First-principles data

| Compound | Space group | Functional | Remark | Formation energy [eV/atom] |
|---|---|---|---|---|
| Hf2MoPd | Fm-3m, #225 | r2SCAN meta-GGA | - | -0.4 |
| Na4AuBr2Cl | P2/m, #10 | optB88-vdW | doubtful: it includes the strain energy of another functional's geometry | -1.5 |
| Ca2Pd2CoNiP4 | C222, #21 | r2SCAN+rVV10 | doubtful: it includes the strain energy of another functional's geometry | -0.9 |
| MnInAl | P4_2/mmc, #131 | SevenNet-l3i5 (machine-learned potential) | not the ground state | -0.1 |
| HfSnS2Te2 | P3m1, #156 | HSE06 hybrid DFT | doubtful: it includes the strain energy of another functional's geometry | -0.5 |
| V3In | Cmmm, #65 | DFT (PBEsol) | - | 0.2 |
| SrPtZnAl2 | I4mm | AM05+SOC | doubtful: it includes the strain energy of another functional's geometry | -0.6 |
| WCo3Si4 | R3, #146 | PET-OMat-S (machine-learned potential) | - | -0.4 |